Calculated properties

According to r²SCAN on r²SCAN+rVV10 geometries, a surface Ge atom (bonded to 3 Ge, and to C of the adsorbate; 0.3 Å below the adsorbate-free surface's top heavy atom; Ge-Ge 2.47 to 2.57 Å, Ge-adsorbate C 1.99 Å) beside the adsorbed product of the step ZnEt* → Zn* + Et* (earlier: ZnEt2 dissociates at its bond to Et) on adsorbate-free Ge(100) with buckled Ge-Ge dimers in a p(2×2) arrangement (adsorbed at an areal density of 0.78/nm²) (remark: the product may have lower forms) has a Bader charge of Ge (ground state) of 0.36 e and a Bader charge of Ge (with the core hole, counting its charge) of 0.07 e.